Simulation summary

r²SCAN+rVV10 predicts that monoclinic P21/c HfO2 with 1.56% anion-site C doping and 1.56% of O sites vacant for charge compensation (fully relaxed Hf32CO62 supercell) has a monoclinic angle β of 99.5 degrees and a cell volume per cation of 34.43 Å3.